DFT results

lutetium iron germanide (LuFe2Ge2) (Pbcm); r2SCAN meta-GGA; magnetic moment: 0.00 μB per atom
L10 NiCu; DFT (PBEsol); formation energy: 0.05 eV per atom